{"formula": "aluminum nitride (AlN)", "case": "substitutional S on the N site neighboring substitutional C on the N site, Cs-symmetric defect, net charge 0", "xc": "RPBE at r²SCAN's lattice", "⟨d(C–Al)⟩ over 4 Al neighbors of the defect C [Å]": 1.894}